We ran DFT (PBEsol) on the band of the umbrella of SiH3 bonded to Si (mixed with the umbrella of SiH3 bonded to Ge; one mode per cell) at the reacting site after the step Si2H6(g) → SiH3* + SiH3* (at two bonded surface atoms (bare Si and bare Ge)) on otherwise H-covered Si(110) (1.3 nm² cell) (remark: the product may have lower forms) and found that its harmonic wavenumber is 816 cm-1.
We ran DFT (PBEsol) on the band of the bend of OH bonded to In and Zn (the higher in wavenumber of 2 such; one mode per cell) at the reacting site before the step O-H* + AlMe3 → O-AlMe2* + CH4 on amorphous InGaZnO4 surface with 6.9 OH groups per nm² (1.2 nm² surface cell) (remark: such values missed their lab check in r2SCAN+rVV10; one small patch, and a learned potential made the glass) and found that its harmonic wavenumber is 893 cm-1.
When the magnesium-nitrogen pair (MgHf–NO) in hafnium oxide [Pca2_1] (charge +2, at a 3-fold site of O, C1 symmetry, local vibrational mode: the highest of 2) is calculated with HSE06 at r2SCAN's lattice (remark: its lab check passed, but had no case like this), the harmonic wavenumber is 1208 cm-1.
We ran rev-vdW-DF2 on the band of the O-H stretch of hydrogen-bonded OH bonded to Si (the higher in wavenumber of 2 such; 2 modes per cell) at the reacting site before the step O-H* + HfCl4 → O-HfCl3* + HCl on α-quartz SiO2(0001) with 9.7 geminal silanols per nm² (1.4 nm² cell) (remark: such values missed their lab check in r2SCAN+rVV10) and found that its harmonic wavenumber (intensity-weighted mean) is 3412 cm-1.
When the band of the wag of NH2 bonded to Ga (one mode per cell) at the reacting site after the step N-H* + SiMe3(NMe2) → N-SiMe3* + HNMe2 on GaN(10-10) with NH2 and H coadsorbed one per site on all first-layer Ga and N atoms respectively (1.0 nm² surface cell) is calculated with DFT (PBEsol) (remark: another conformer than in r2SCAN+rVV10; the product may have lower forms), the harmonic wavenumber is 720 cm-1.
We ran r2SCAN+rVV10 on a gain peak (mostly the symmetric C-H stretch of CH3 bonded to N) in the infrared difference spectrum (after less before, reacting groups only, field normal to the surface, 20 cm-1 line width) of the step N-H* + Hf(NMe2)4 → N-Hf(NMe2)3* + HNMe2 on β-Si3N4(10-10) with 4.5 NH2/nm² and 4.5 NH/nm² (1.3 nm² surface cell) (remark: such values missed their lab check in r2SCAN+rVV10; the product may have lower forms) and found that its harmonic wavenumber is 2923 cm-1.
When silicon-site phosphorus (PSi) in disilicon dinitride oxide [Cmc2_1] (charge -1, C1 symmetry, local vibrational mode: the only one, mostly of atoms other than the defect's P, in a phonon gap) is calculated with RPBE at r2SCAN's lattice (remark: its lab check passed, but had no case like this), the harmonic wavenumber is 803 cm-1.
When the band of the umbrella of CH3 bonded to N (one mode per cell) at the reacting site after the step SiMe3(NMe2) → SiMe3* + NMe2* on Au(111) with no preadsorbed species (1.2 nm² surface cell) is calculated with r2SCAN+rVV10 (remark: such values missed their lab check in r2SCAN+rVV10; the real surface's full reconstruction is left out; the product may have lower forms), the harmonic wavenumber is 1404 cm-1 and the harmonic wavenumber with D in place of H is 1027 cm-1.
When the boron-sulfur pair (BGe–SGe) in diamond-cubic germanium [Fd-3m] (at the measured lattice, charge +1, C3v symmetry, local vibrational mode: the highest of 2, 2-fold degenerate) is calculated with r2SCAN meta-GGA, the harmonic wavenumber is 612 cm-1, the harmonic wavenumber (64-site cell, one k-point) is 622 cm-1 and the harmonic wavenumber (¹⁰B in place of ¹¹B at the defect's B) is 639 cm-1.
When the band of the skeletal bend at C bonded to O and Ru (mixed with the skeletal bend at Ru bonded to C and 9 Ru; 2 modes per cell) at the reacting site after the step CoCp(CO)2 → Co(C5H5)(CO)* + CO* on bare Ru(0001) (1.0 nm² cell) is calculated with r2SCAN+rVV10 (remark: such values missed their lab check in r2SCAN+rVV10; the product may have lower forms), the harmonic wavenumber (intensity-weighted mean) is 433 cm-1 and the harmonic wavenumber with D in place of H is 433 cm-1.
When the band of the Mo-Cl stretch of Cl bonded to Mo (one mode per cell) at the reacting site after the step MoO2Cl2 → MoO2Cl* + Cl* on bare W(110) (1.1 nm² cell) is calculated with DFT (PBEsol) (remark: such values missed their lab check in r2SCAN+rVV10; the product may have lower forms), the harmonic wavenumber is 380 cm-1.
When N on P's site next to a vacancy of P in zinc-blende InP [F-43m] (charge +1, C1 symmetry, local vibrational mode: the 2nd highest of 3) is calculated with PBEsol at r2SCAN's lattice (remark: the structure may be metastable in r2SCAN), the harmonic wavenumber (64-site cell, one k-point) is 409 cm-1.